Simulation summary

Crystal & Space group & Case & Method & Computed widest gap near the Fermi level [eV] & Computed gap between filled and empty levels [eV] \\
\hline
ordered In$_{0.125}$Al$_{0.875}$P$_{0.125}$As$_{0.875}$ & Cm, no. 8 & neutral As-site vacancy (site 4 of 5), supercell of 32 atoms & DD-RSH-CAM & 0.368 & 0.000 \\